We ran PBEsol on Co2PtNi9 [P4/mmm] and found that its total magnetic moment per atom is 0.8 μB/atom.
When Cu2CdPbO4 [P4mm] is calculated with rev-vdW-DF2, the total magnetic moment per atom is 0.0 μB/atom.